| Crystal | Symmetry | System | Method | Remark | Result | experimental value |
|---|---|---|---|---|---|---|
| MgCdZnSe3 | Imm2 | neutral H interstitial, 30-atom cell | RS-DDH | doubtful | calculated largest spacing between adjacent energy levels near the Fermi level 1.599 eV | - |
| double perovskite strontium aluminum niobate | - | - | DD-RSH-CAM | - | calculated largest spacing between adjacent energy levels near the Fermi level 5.898 eV; calculated HOMO-LUMO energy gap ΔE_HL 5.898 eV | - |
| WTe2 | - | Bi substituting for Te in a sheet, 1 in 24 | DFT-HSE06 | - | calculated largest spacing between adjacent energy levels near the Fermi level 1.301 eV; calculated HOMO-LUMO energy gap ΔE_HL 0.000 eV | - |
| SiO2 | C2/m | C substituting for O (site 8 of 8), 1 in 24 | DFT-HSE06 | - | calculated largest spacing between adjacent energy levels near the Fermi level 4.142 eV; calculated HOMO-LUMO energy gap ΔE_HL 4.142 eV; total magnetization of the cell 2 μ_B; largest on-site spin moment 1.019 μ_B | undoped SiO2 (phase not stated): band gap 9.0 eV (300 K) |
| Ba2AlNbO6 | P4/mmm | neutral Al interstitial, 30-atom cell | DFT-PBEsol | doubtful: the moment doesn't fit the electron count, so bands are partly filled on this k-mesh | calculated largest spacing between adjacent energy levels near the Fermi level 1.460 eV; calculated HOMO-LUMO energy gap ΔE_HL 0.000 eV | - |
| Al₆Cd₄O₁₂Te | I4̄3m, cubic | substitutional lead impurity at the aluminum site (Pb_Al), 1 in 12 | N12-SX | - | calculated largest spacing between adjacent energy levels near the Fermi level 1.576 eV; calculated HOMO-LUMO energy gap ΔE_HL 1.012 eV; total magnetization of the cell 1 μ_B; largest on-site spin moment 0.192 μ_B | - |
| RbSbTe₂ | R3m, rhombohedral | neutral interstitial fluorine atom (Fᵢ), 28-atom cell | DFT-PBEsol | - | calculated largest spacing between adjacent energy levels near the Fermi level 0.620 eV; calculated HOMO-LUMO energy gap ΔE_HL 0.000 eV | - |
| Cd₄STe₃ | P4̄m2, tetragonal | neutral cadmium vacancy (V_Cd) (next to 2 S and 2 Te), 32-atom cell | DFT-PBEsol | - | calculated largest spacing between adjacent energy levels near the Fermi level 0.687 eV; calculated HOMO-LUMO energy gap ΔE_HL 0.000 eV | - |